When an In atom (neighbours O at 2.05, 2.11, 2.13, 2.14 and 2.23 Å; nearest metal Zn at 2.94 Å; 4.37 Å from the defect) at an O vacancy holding one H (charge 0; as H on metal; the missing O was bonded to 2 In, 1 Ga and 1 Zn; nearest metals In at 1.9 Å, In at 2.5 Å, Zn at 2.6 Å, Ga at 2.9 Å and Zn at 3.4 Å) in low-density non-crystalline InGaZnO₄ (mass density 4.75 g/cm³) is calculated with r²SCAN (remark: a learned potential made the glass; it may ionize in a larger cell; this form is never the stable one in HSE06), the net s spin on the atom (in its PAW sphere) is 0.005 electrons, the net p spin on the atom (in its PAW sphere) is -0.001 electrons and the net d spin on the atom (in its PAW sphere) is 0.000 electrons.